Computed values

When manganese at the nickel position (Mn_Ni) in MnP-type nickel monosilicide is calculated with GGA-PBEsol (remark: it may have changed its form; not checked against measurements), the change in defect formation energy at -2% biaxial strain in the (001) plane is -127 meV.

When the aqueous cleavage of the Si-H bond of Si(OSiH3)3-H (a cluster model of silicon's native oxide) by HF2⁻ with NH4⁺ (3 further explicit waters, etchant at 1 mol/L, its parts already together, associative path) is calculated with ωB97M-V/SMD//B3LYP-D4 (remark: this method missed its lab check), the Gibbs free energy of association of the separated reactants into the reactant complex at 25 °C is 34.8 kJ/mol, the relative Gibbs energy of TS1 (Si-F formation, 25 °C, separated reactants taken as zero) is 52.4 kJ/mol, the ΔG of the adduct intermediate with respect to the separate reactants at 25 °C is 35.5 kJ/mol, the Gibbs energy of the second transition state relative to the separated reactants (Si-F forms, Si-H breaks and H transfer, 25 °C) is 78.7 kJ/mol and the ΔG of the product complex vs. separated reactants (25 °C) is -85.3 kJ/mol.

When orthorhombic TiOsSi [Ima2] (r2SCAN cell and atomic positions, with b > a > c) is calculated with r2SCAN + SOC + Boltzmann transport with a constant relaxation time (remark: the same calculation in r2SCAN missed its lab check on Hall coefficients for a constant mean free path; a component's sign depends on the scattering that is assumed; so anisotropic that a polycrystal's value can lie far from the mean), the weak-field ordinary Hall coefficient at 295 K with the magnetic field along the a axis is -4.92 ×10⁻¹⁰ m³/C, the weak-field ordinary Hall coefficient at 295 K with the magnetic field along the b axis is 3.85 ×10⁻¹⁰ m³/C, the weak-field ordinary Hall constant at 295 K for a c-axis field (positive if hole-like) is -2.84 ×10⁻¹⁰ m³/C and the low-field ordinary Hall constant at 295 K, averaged over field directions (positive if hole-like) is -1.30 ×10⁻¹⁰ m³/C.

When cleavage fracture on a (111) plane decorated with Y_Al substitutional defects in cubic aluminium (Al) [Fm-3m] (3.63 Y atoms/nm² (1 per 4 primitive surface cells), charge-neutral supercell, cleaved between atomic layers 2.30 Å apart) is calculated with PBEsol on rescaled r2SCAN geometries (remark: not checked against measurements), the change in unrelaxed cleavage energy per Y atom with respect to the pristine crystal is 0.05 eV, the peak cohesive stress in unrelaxed cleavage, approximated by the stress at r2SCAN's peak-stress opening is 12.6 GPa and the peak traction change Δσ_max/σ_max,0 relative to the pure crystal (estimated at the r²SCAN peak opening) is 3.4 %.

We ran rev-vdW-DF2 on r2SCAN+rVV10 geometries on the reaction Si-O + H2O → Si-OH + H-O of one molecule with one Si-O bond in amorphous SiO2 (at one 1.63 Å bond picked for a low transition state, with the attacked Si bonded to 4 O, and the leaving O to 2 Si at an angle of 117° to the bond) (remark: not checked against measurements; a learned potential made the glass) and found that its energy of the pre-reaction complex relative to the gas-phase molecule and the bare glass is -0.33 eV.

When aniline adsorbed on silicon (100) surface, 2×1 dimer reconstruction, with one chlorine atom on each dimer atom (surface cell area 1.18 nm²) is calculated with r2SCAN+rVV10, the minimum C(molecule)–Cl(surface) distance is 3.28 angstrom.

When tetragonal (P42/nmc) HfO2 with Ba on 3.12% of the cation sites and compensating vacancies on 1.56% of the O sites (clamped to the polar phase's (111) plane at -3% biaxial strain, in its own lowest orientation, one quasi-random Hf31BaO63 cell) is calculated with r2SCAN+rVV10 (remark: the tetragonal cell is distorted, and is tetragonal only on average), the theoretical density is 10.545 g/cm³ and the effective polar-mode frequency is 275 cm-1.

We ran r²SCAN on Si on Hf's site in monoclinic HfO2 [P21/c] (net spin 1 μB at charge +1 and 0 μB at charge 0) (remark: this method missed its lab check) and found that its charge-state transition level (+1/0) referenced to the VBM is 0.08 eV and its charge-state transition level (+1/0) under the CBM is 4.50 eV.

When gaseous RuF(CO)2 (name: dicarbonylfluororuthenium) is calculated with B2GP-PLYP-D3(BJ)//ωB97X-D3(BJ) (remark: not checked against measurements), the vertical ionisation energy (VIE) is 10.08 eV, the vertical electron affinity is 2.74 eV, the adiabatic electron affinity (AEA) is 2.99 eV and the vertical detachment energy (VDE) of the anion is 3.09 eV.

We ran LAK on interstitial O in a stack of monoclinic HfO2(001) between TiN(111) electrodes (7.2 Å from the electrode's outer plane at interface 1, in the monoclinic HfO2, 6.3×10¹³ per cm²) (remark: one site in one model; the defect moves or rebonds away from this site) and found that its defect-to-electrode electron transfer (Bader charge analysis) is -0.39 and its Q_Bader(O) is -1.37 e.

We ran HISS on Ga-site Sn with added H close to the a-Al2O3/a-InGa3Zn2O8 interface (0.7 Å into the a-InGa3Zn2O8 from interface 1) (remark: one site in one model; shallow levels aren't counted) and found that its equilibrium charge state for EF = E_VBM of a-InGa3Zn2O8 is 2 e and its q(EF = E_CBM), a-InGa3Zn2O8 is 0.00 e.

We ran PBEsol on r2SCAN geometries on lithium at the titanium position (Li_Ti) in tetragonal dititanium nitride (Ti2N) [P42/mnm] (remark: not checked against measurements) and found that its dissolution energy of Li with elemental bulk Li and Ti as reference states is 2.14 eV.

When the aqueous equilibrium [Au(H2O)4]³⁺ + C2H3N3 ⇌ [Au(C2H3N3)(H2O)3]³⁺ + H2O (ligand, in any protonation state: 1,2,4-triazole) is calculated with PBE0-D3(BJ)/SMD//B3LYP-D4 with no outer waters (remark: the same calculation in ωB97M-V/SMD missed its lab check; the method's mean absolute error on like measurements is 8.8 log units), the lg K for complex formation at 25 °C is 17.0.

We ran B2GP-PLYP-D3(BJ)//ωB97X-D3(BJ) on the gas-phase dissociative ionization e⁻ + GaMe2(NH3) → GaMe(NH3)⁺ + CH3 + 2 e⁻ (remark: not checked against measurements) and found that its 0 K thermochemical limit for the reaction is 8.21 eV.

When the gas-phase reaction SiH3F → SiHF + H2 is calculated with optB88-vdW//PBE0-D3(BJ) (remark: not checked against measurements), the reaction enthalpy at 298 K is 185.8 kJ/mol.

When the gas-phase dissociation Zr(NMe2)4⁺ → Zr(NMe2)3⁺ + NMe2 is calculated with ωB97M-V//ωB97X-D3(BJ) (remark: not checked against measurements), the ΔE of dissociation at 0 K is 2.16 eV.

When gaseous MoO(OSi(OSiH3)3)Br2Cl is calculated with ωB97X-D3(BJ), the μ is 2.84 D.

We ran ωB97X-D3(BJ) on the homogeneous gas-phase protolytic reaction between SiHCl3 and CH3OH producing SiCl3OCH3 and H2 and found that its Si-O distance (new bond, first product) is 1.61 angstrom, its MBO(Si–O) for the new bond in the first product is 1.29, its q_Si (Hirshfeld, product 1) is 0.40 e, its distance between the two newly bonded H atoms in the second product is 0.76 angstrom and its Mayer bond order of the newly formed hydrogen–hydrogen bond in the second product is 1.00.

We ran r2SCAN-D4//ωB97X-D3(BJ) on the gas-phase EI fragmentation SbOF3 + e⁻ → [SbF3]⁺ + O + 2e⁻ (remark: not checked against measurements) and found that its 0 K thermochemical limit for the reaction is 13.81 eV.

When an O atom (bonded to 1 In and 2 Ga; 3.34 Å from the defect) at interstitial H (charge +1; as a hydroxyl; nearest metals Ga at 2.5 Å, Ga at 2.6 Å, Zn at 2.6 Å, In at 2.7 Å and Ga at 2.9 Å) in a-InGaZnO4 (low density, 5.24 g/cc) is calculated with r²SCAN (remark: such values missed their lab check; a learned potential made the glass), the ¹⁷O QCC (C_Q) is 4.51 MHz and the asymmetry parameter of the nuclear quadrupole interaction is 0.84.

We ran transition-state theory on r2SCAN+rVV10 on MoO2Cl2 adsorbed on a full inhibitor layer of butyltrihydroxysilane (bound by Si(nBu)(OH)3 + OH* → SiC4H11O3* + H2O; 3.6 per nm²), less one molecule per cell, on amorphous Al2O3 with 7.2 OH per nm² (1.11 nm² cell) (remark: not checked against measurements; one patch of a glass that a learned potential made; the reference layer relaxed to a lower form; the slab has a lower form; with estimated vibrations) and found that its kB T² d ln k_des/dT for molecular desorption at 400 °C is 0.80 eV, its log10 of the attempt frequency for molecular desorption in s⁻¹ at 400 °C is 17.3, its log10 of the molecular desorption rate constant in s⁻¹ at 250 °C is 9.5, its log10 of the molecular desorption rate constant in s⁻¹ at 400 °C is 11.3 and its log10 of the molecular desorption rate constant in s⁻¹ at 550 °C is 12.3.

When the gas-phase reaction RuO4 + Si(NH2)(OSiH3)3 → RuO3(OSi(OSiH3)3)(NH2) (second reactant: a molecular model of an amino group on oxide; surface modeled: silicon oxynitride) is calculated with ωB97M-V on a saddle from the learned potential OrbMol-v2 (remark: not checked against measurements; DFT didn't confirm this saddle), the ΔEel(separated reactants → TS) for step 1 of 2 on the singlet potential energy surface is 18.8 kJ/mol.

When orthorhombic NaBa2O [Cmme] (r2SCAN-relaxed structure, a < c < b) is calculated with r2SCAN + Boltzmann transport with a constant mean free path (remark: not checked against measurements; without dispersion, so weakly bound layers or chains may lie too far apart), the Δρ⊥/ρ0 (orbital, averaged over three axes, Bλ = 100 T·nm) is 2.0 %, the Δρ⊥/ρ0 (orbital, averaged over three axes, Bλ = 1000 T·nm) is 47 %, the orbital magnetoresistance with field parallel to current (average of three axes, B times mean free path = 100 T nm) is 0.89 % and the orbital magnetoresistance with field parallel to current (average of three axes, B times mean free path = 1000 T nm) is 18 %.

When tetragonal CaAu2Si2 [I4/mmm] (crystal structure from r2SCAN) is calculated with PBEsol + Boltzmann transport with a constant mean free path (remark: not checked against measurements), the Δρ⊥/ρ0 (orbital, averaged over three axes, Bλ = 100 T·nm) is 0.66 %, the Δρ⊥/ρ0 (orbital, averaged over three axes, Bλ = 1000 T·nm) is 20 %, the orbital magnetoresistance with field parallel to current (average of three axes, B times mean free path = 100 T nm) is 0.24 % and the orbital magnetoresistance with field parallel to current (average of three axes, B times mean free path = 1000 T nm) is 10 %.

When the dissociation of SiIOC(CH3)(CHC(CH3)(O))* into acac* and SiI* on Si-terminated PtSi(011) (b < a < c setting) (acac: acetylacetonate) is calculated with r2SCAN+rVV10//rev-vdW-DF2 (remark: not checked against measurements), the reaction energy with each species adsorbed separately is 0.78 eV.

When a Pca2_1 Hf0.5Zr0.5O2 (011) slab in vacuum (12 cation layers) (polar c axis, alternating Hf/Zr planes, (1×2) surface cell, 1 O²⁻ added to the positive face and as many removed from the negative face per 75 Å²) is calculated with PBEsol on r2SCAN+rVV10 geometries (remark: not checked against measurements), the surface energy σ (mean of both faces) is 1.53 J m⁻², the E − E(bulk monoclinic P21/c) is 354.3 meV per cation, the energy of the parent bulk crystal relative to the bulk monoclinic (P21/c) phase is 55.2 meV per cation and the vacuum level of the positively polarized surface relative to the negatively polarized surface is -0.02 eV.

When the aqueous cleavage of the Si-N bond of SiF-NH at a corner of the cage Si4(NH)6, whose other corners bear H (a cluster model of silicon nitride) by water (associative route in pure H₂O, 3 explicit waters in addition to the reactants) is calculated with PBE0-D3(BJ)/SMD//B3LYP-D4 (remark: this method missed its lab check; the change with temperature is unreliable; ωB97M-V's Si-N barriers are far below those from measured etch rates), the lg(k/s⁻¹) per bond from Eyring theory in pure H2O at 80 °C is 1.3 and the lg(k/s⁻¹) per bond from Eyring theory in pure H2O at 160 °C is 1.7.

We ran optB88-vdW//rev-vdW-DF2 on dissociation of adsorbed SiCl2F into adsorbed SiClF and an adsorbed Cl atom on Ni-terminated δ-Ni2Si(100) (axes b < a < c) (remark: the same calculation in rev-vdW-DF2 missed its lab check; only an estimate, as no saddle converged) and found that its forward barrier Ea,fwd, referenced to the adsorbed reactant is 0.44 eV.

We ran LDA on rutile-phase TiO2 containing 4 Al in place of Ti and 2 vacant O sites per 12 formula units (one quasi-random cell, stress-free, space group Pm, the ideal rutile cell's axes a ≤ b, single domain at 0 K and fixed strain) (remark: the same calculation in r2SCAN+rVV10 missed its lab check; undoped rutile TiO2 comes out much too soft) and found that its isotropic average of the static dielectric tensor is 35.9, its static k-value in the a direction is 36.9, its static εr along b is 36.9 and its static permittivity εc is 34.0.

When the gas-phase dissociation MoCl3Br2 → MoCl2Br2 + Cl is calculated with ωB97M-V//ωB97X-D3(BJ) (remark: not checked against measurements), the bond dissociation energy at 0 K is 1.68 eV.

When chromium at the indium position (Cr_In) in bixbyite diindium trioxide (on In bonded to 6 O at 2.19 Å on average, magnetization 2 μB per cell at charge +1 and 3 μB per cell at charge 0, not the lowest-energy form at charge 0) is calculated with DD-r2SCAN (remark: such values missed their lab check), the vertical luminescence energy for conduction-band electron capture, initial defect charge +1 is 0.65 eV and the E_abs for electron photoemission to the conduction band from q = 0 (vertical) is 2.88 eV.

We ran optB88-vdW//rev-vdW-DF2 on CCHCHCO* dissociation to CCHCHC* + O* at the (211) surface of rhodium (remark: not checked against measurements) and found that its reaction energy with each species adsorbed separately is -0.14 eV.